First-principles data

Task: estimate the PBEsol result for NbV₂As [Ama2, no. 40].
Answer: avg. distance from Nb to its 14 NNs 2.810 Å

Task: estimate the PBEsol result for Ti2TaNbNi4Al8 [Fmm2].
Answer: avg. distance from Nb to its 14 NNs 2.806 Å